With r2SCAN with HSE06 band edges + a polaron self-interaction correction, we obtain for $\mathrm{Zr_{Ta}}$ in B-Ta$_{2}$O$_{5}$ (C2/c, no. 15) (remark: a charge may not be stable; this method missed its lab check on levels) a ZPL (e⁻ capture at q = 0) of 3.92 eV, a relaxation energy for electron capture in charge state 0 of 1.20 eV, an average phonon energy for electron capture in charge state 0 of 54 meV, a HR factor S, lower limit (e⁻ capture, charge state 0) of 22.1, a classical CC-diagram barrier to nonradiative electron trapping by a defect of charge 0 of 1.54 eV and a free-to-bound emission linewidth at room temperature (electron capture in charge state 0) of 0.68 eV.
With HSE, we obtain for $\mathrm{Ru_{i}}$ in baddeleyite (ZrO$_{2}$) (remark: a lower state may be missing; this method missed its lab check on levels) a ZPL energy for hole capture by the +1 charge state of 2.93 eV, a relaxation energy E$_{rel}$ (hole capture, initial charge +1) of 1.65 eV, an avg. phonon energy (h⁺ capture at q = +1) of 41 meV, a classical energy barrier for hole capture by multiphonon emission at charge +1 of 0.25 eV, a PL peak position for radiative hole capture by the +1 charge state of 1.27 eV and a 300 K emission peak width (FWHM) for capture of a VBM hole by the +1 charge state of 0.75 eV.
With HSE, we obtain for $\mathrm{Ce_{Hf}}$ in ferroelectric orthorhombic HfO$_{2}$ (remark: not checked against measurements) a ZPL energy for hole capture by the -1 charge state of 3.54 eV, a relaxation energy E$_{rel}$ (hole capture, initial charge -1) of 1.00 eV, an avg. phonon energy (h⁺ capture at q = -1) of 75 meV, a lower-bound estimate of the Huang–Rhys parameter S for hole trapping in charge state -1 of 13.4, a classical energy barrier for hole capture by multiphonon emission at charge -1 of 1.61 eV and a PL peak position for radiative hole capture by the -1 charge state of 2.54 eV.
With DD-RSH-CAM, we obtain for $\mathrm{Ru_{In}}$ in wurtzite InN (P6$_{3}$mc, no. 186) (remark: an unsure finite-size correction; this method missed its lab check on levels) a ZPL energy for hole capture by the +2 charge state of 0.45 eV, a relaxation energy E$_{rel}$ (hole capture, initial charge +2) of 0.41 eV, an avg. phonon energy (h⁺ capture at q = +2) of 72 meV, a lower-bound estimate of the Huang–Rhys parameter S for hole trapping in charge state +2 of 5.7 and a classical energy barrier for hole capture by multiphonon emission at charge +2 of 0.00 eV.
With HSE, we obtain for $\mathrm{Mn_{Ti}}$ in anatase (TiO$_{2}$) (remark: this method missed its lab check on levels) a ZPL energy for hole capture by the -1 charge state of 2.28 eV, a relaxation energy E$_{rel}$ (hole capture, initial charge -1) of 1.09 eV, an avg. phonon energy (h⁺ capture at q = -1) of 84 meV, a lower-bound estimate of the Huang–Rhys parameter S for hole trapping in charge state -1 of 13.0, a classical energy barrier for hole capture by multiphonon emission at charge -1 of 0.33 eV and a PL peak position for radiative hole capture by the -1 charge state of 1.20 eV.
Calculations on $\mathrm{Co_{i}}$ in 4H-SiC with r2SCAN with HSE06 band edges (remark: a lower state may be missing; a charge may not be stable) yield a ZPL energy for hole capture by the 0 charge state of 1.68 eV, a relaxation energy E$_{rel}$ (hole capture, initial charge 0) of 0.60 eV and a 300 K emission peak width (FWHM) for capture of a VBM hole by the 0 charge state of 0.49 eV.
Calculations on $\mathrm{Cl_{N}}$ in Al7 N8 Sc1 (Cm, no. 8) (ordered alloy, Wyckoff position 2a, coordinated by 4 Al at an average distance of 1.94 Å) with r2SCAN with HSE06 band edges + a polaron self-interaction correction (remark: a charge may not be stable) yield a ZPL energy for hole capture by the +1 charge state of 4.60 eV, a relaxation energy E$_{rel}$ (hole capture, initial charge +1) of 0.70 eV, an avg. phonon energy (h⁺ capture at q = +1) of 84 meV, a lower-bound estimate of the Huang–Rhys parameter S for hole trapping in charge state +1 of 8.3, a classical energy barrier for hole capture by multiphonon emission at charge +1 of 5.46 eV and a 300 K emission peak width (FWHM) for capture of a VBM hole by the +1 charge state of 0.59 eV.
With DD-RSH-CAM, we obtain for $\mathrm{H_{C}}$ in diamond (C) (remark: this method missed its lab check on levels) a ZPL (e⁻ capture at q = 0) of 3.00 eV, a relaxation energy for electron capture in charge state 0 of 0.12 eV, an average phonon energy for electron capture in charge state 0 of 120 meV, a HR factor S, lower limit (e⁻ capture, charge state 0) of 1.0, a classical CC-diagram barrier to nonradiative electron trapping by a defect of charge 0 of 17.40 eV and a vertical emission energy for radiative electron capture by the 0 state of 2.88 eV.
With r2SCAN+rVV10 with HSE06 band edges, we obtain for interstitial Ni in 2H-MoSe2 (P63/mmc) (remark: a lower state may be missing) a ZPL (e⁻ capture at q = +1) of 1.18 eV, a relaxation energy for electron capture in charge state +1 of 0.03 eV and a free-to-bound emission linewidth at room temperature (electron capture in charge state +1) of 0.10 eV.
Calculations on Y on Zr's site in ZrSiO4 (I41/amd) with r2SCAN with HSE06 band edges + a polaron self-interaction correction (remark: this method missed its lab check on levels) yield a ZPL (e⁻ capture at q = 0) of 5.64 eV, a relaxation energy for electron capture in charge state 0 of 1.05 eV, an average phonon energy for electron capture in charge state 0 of 75 meV, a HR factor S, lower limit (e⁻ capture, charge state 0) of 13.9, a classical CC-diagram barrier to nonradiative electron trapping by a defect of charge 0 of 5.04 eV and a free-to-bound emission linewidth at room temperature (electron capture in charge state 0) of 0.70 eV.
With r2SCAN with HSE06 band edges + a polaron self-interaction correction, we obtain for $\mathrm{Zr_{Al}}$ in YAG (Y$_{3}$Al$_{5}$O$_{12}$) (Ia$\bar{3}$d, no. 230) (16a site, CN = 6 (O), d$_{avg}$ = 1.92 Å) (remark: this method missed its lab check on levels) a ZPL energy for hole capture by the 0 charge state of 5.31 eV, a relaxation energy E$_{rel}$ (hole capture, initial charge 0) of 1.08 eV, an avg. phonon energy (h⁺ capture at q = 0) of 77 meV, a lower-bound estimate of the Huang–Rhys parameter S for hole trapping in charge state 0 of 14.0, a classical energy barrier for hole capture by multiphonon emission at charge 0 of 4.14 eV and a 300 K emission peak width (FWHM) for capture of a VBM hole by the 0 charge state of 0.72 eV.
Calculations on interstitial Fe in zinc-blende GeSi (F-43m) with HSE (remark: a lower state may be missing; this method missed its lab check on levels) yield a ZPL energy for hole capture by the 0 charge state of 0.66 eV, a relaxation energy E$_{rel}$ (hole capture, initial charge 0) of 0.12 eV, an avg. phonon energy (h⁺ capture at q = 0) of 37 meV, a lower-bound estimate of the Huang–Rhys parameter S for hole trapping in charge state 0 of 3.3, a classical energy barrier for hole capture by multiphonon emission at charge 0 of 0.57 eV and a PL peak position for radiative hole capture by the 0 charge state of 0.53 eV.
Calculations on Ni on La's site in hexagonal La2O3 (P-3m1) with r2SCAN with HSE06 band edges (remark: this method missed its lab check on levels) yield a ZPL energy for hole capture by the -2 charge state of 3.38 eV, a relaxation energy E$_{rel}$ (hole capture, initial charge -2) of 1.28 eV, an avg. phonon energy (h⁺ capture at q = -2) of 42 meV, a classical energy barrier for hole capture by multiphonon emission at charge -2 of 0.86 eV and a 300 K emission peak width (FWHM) for capture of a VBM hole by the -2 charge state of 0.67 eV.
Calculations on $\mathrm{Ce_{Si}}$ in quartz (SiO$_{2}$) (P3$_{2}$21, no. 154) with HSE (remark: not checked against measurements) yield a ZPL energy for hole capture by the -1 charge state of 4.76 eV, a relaxation energy E$_{rel}$ (hole capture, initial charge -1) of 1.20 eV, an avg. phonon energy (h⁺ capture at q = -1) of 93 meV, a lower-bound estimate of the Huang–Rhys parameter S for hole trapping in charge state -1 of 13.0, a classical energy barrier for hole capture by multiphonon emission at charge -1 of 2.64 eV and a PL peak position for radiative hole capture by the -1 charge state of 3.56 eV.
With HSE, we obtain for $\mathrm{C_{Te}}$ in rhombohedral Bi$_{2}$Te$_{3}$ (R$\bar{3}$m, no. 166) (occupying the 6c position, with site-to-neighbor distances to 3 Bi and 2 Te averaging 3.36 Å) (remark: may be too deep; this method missed its lab check on levels) a ZPL (e⁻ capture at q = -1) of 0.50 eV, a relaxation energy for electron capture in charge state -1 of 0.36 eV, an average phonon energy for electron capture in charge state -1 of 14 meV, a HR factor S, lower limit (e⁻ capture, charge state -1) of 26.1 and a classical CC-diagram barrier to nonradiative electron trapping by a defect of charge -1 of 0.01 eV.
With r2SCAN with HSE06 band edges, we obtain for $\mathrm{Cl_{O}}$ in zircon-type HfSiO$_{4}$ (remark: this method missed its lab check on levels) a ZPL energy for hole capture by the -1 charge state of 4.77 eV, a relaxation energy E$_{rel}$ (hole capture, initial charge -1) of 1.65 eV, an avg. phonon energy (h⁺ capture at q = -1) of 82 meV, a lower-bound estimate of the Huang–Rhys parameter S for hole trapping in charge state -1 of 20.0, a classical energy barrier for hole capture by multiphonon emission at charge -1 of 1.48 eV and a 300 K emission peak width (FWHM) for capture of a VBM hole by the -1 charge state of 0.90 eV.